Calculated properties

tetragonal Rh3NiAl4 in No. 123
functional: HSE06 hybrid DFT
calculated electronic band gap: 0.00 eV

tetragonal VWSi4 in No. 123
functional: r²SCAN+rVV10
DOS within ~0.4 eV of EF: 0.289 states/eV per atom

hexagonal Au4CuSn3 in No. 187, Cd replacing Cu, substitution level 1/4
functional: optPBE-vdW
DOS within ~0.4 eV of EF: 0.391 states/eV per atom

orthorhombic Mg2Y3Au3Zn(010) surface in No. 38, 6.5 Å thin film
functional: optB88-vdW
workfunction: 2.86 eV

Ta6WMo in I4/mmm, (100) surface, 11.4 Å film
functional: DFT (PBEsol)
remark: doubtful
DOS within ~0.2 eV of EF: 0.932 states/eV per atom

TaNbNi10 in P-1
functional: PET-OMat-S (machine-learned potential)
volume per atom: 11.8 Å^3/atom

tetragonal MnCoPd3Ni3 in No. 99, Zn replacing Ni (next to 2 Co, 2 Mn, 6 Ni and 2 Pd), substitution level 1/12
functional: r2SCAN meta-GGA
DOS spin polarization near EF: -54.15 %
net μ_spin per cell: 34.72 μ_B
largest single-site spin moment (m_max): 3.873 μ_B

La2ScPt4Ga3 in P-4m2, neutral Pt vacancy (site 3 of 3), 30-atom cell
functional: HSE06 hybrid DFT
DOS within ~0.4 eV of EF: 0.551 states/eV per atom